Simulation summary

Ca₂InIr₂Zn₃ in Cm
functional: DFT (r2SCAN)
Ir 5d electron count per atom (filled states): 8.7
band center ε_5d − EF of occupied Ir states: -2.25 eV
Zn 3d electron count per atom (filled states): 10
band center ε_3d − EF of occupied Zn states: -7.21 eV
In 5s electron count per atom (filled states): 1.5
band center ε_5s − EF of occupied In states: -5.88 eV

AsPd₆Zn₅ in Immm
functional: DFT (r2SCAN)
Pd 4d electron count per atom (filled states): 9.5
band center ε_4d − EF of occupied Pd states: -3.35 eV
Zn 3d electron count per atom (filled states): 10
band center ε_3d − EF of occupied Zn states: -7.58 eV
As 4s electron count per atom (filled states): 1.7
band center ε_4s − EF of occupied As states: -11.65 eV